Simulation summary

## Cs₃Bi₂F₉ (#150)
r2SCAN meta-GGA results
average atomic basin volume of cesium from Bader analysis: 38.4 Å3
average atomic basin volume of bismuth from Bader analysis: 18.4 Å3
average atomic basin volume of fluorine from Bader analysis: 18.3 Å3

## La4GeAsI2 (P2/m)
r2SCAN+rVV10 results
average atomic basin volume of lanthanum from Bader analysis: 25.5 Å3
average atomic basin volume of germanium from Bader analysis: 36.4 Å3
average atomic basin volume of arsenic from Bader analysis: 35.2 Å3
average atomic basin volume of iodine from Bader analysis: 43.5 Å3